Calculated properties

Calculations on a tetragonal PbTiO₃(001) thin film (space group P4mm) with platinum (001) top and bottom electrodes shorted together (17 cation planes thick, ending in PbO, fcc Pt strained to fit the film, abrupt single-domain model, with La in place of all the outermost cations at its top interface, polarized away from the top interface, planes counted from the interface that the polarization points away from) with r2SCAN+rVV10 (remark: not checked against measurements) yield a mean cation Bader charge in cation plane 13 of 1.43 e, a mean cation Bader charge in cation plane 14 of 2.29 e, a mean cation Bader charge in cation plane 15 of 1.43 e, a mean cation Bader charge in cation plane 16 of 2.29 e and a mean cation Bader charge in cation plane 17 of 1.19 e.

With r2SCAN+rVV10, we obtain for a shorted capacitor of tetragonal (P4mm) BaTiO3 (001) between Pt(001) electrodes (17 cation planes thick, ending in BaO, at -3% biaxial strain, fcc Pt strained to fit the film, single domain, planes counted from the interface that the polarization points away from) (remark: not checked against measurements; an interface reacted) a mean cation Bader charge in cation plane 13 of 1.56 e, a mean cation Bader charge in cation plane 14 of 2.27 e, a mean cation Bader charge in cation plane 15 of 1.56 e, a mean cation Bader charge in cation plane 16 of 2.26 e and a mean cation Bader charge in cation plane 17 of 1.53 e.

Calculations on tetragonal-phase (P4mm) BaTiO₃(001) with RuO₂-terminated SrRuO₃(001) top and bottom contacts shorted together (17 cation planes thick, ending in BaO, cubic perovskite SrRuO3 strained to fit the film, abrupt single-domain model, with Sr in place of all the outermost cations at its top interface, polarized toward the top interface, planes counted from the interface that the polarization points away from) with r2SCAN+rVV10 (remark: not checked against measurements) yield a mean cation Bader charge in cation plane 13 of 1.56 e, a mean cation Bader charge in cation plane 14 of 2.30 e, a mean cation Bader charge in cation plane 15 of 1.56 e, a mean cation Bader charge in cation plane 16 of 2.29 e and a mean cation Bader charge in cation plane 17 of 1.63 e.